Simulation summary

[DFT-HSE06] SnCd2O4 (No. 12) (remark: doubtful: it includes the strain energy of another functional's geometry): relative energy vs. the Pbam polymorph = 77.13 meV atom⁻¹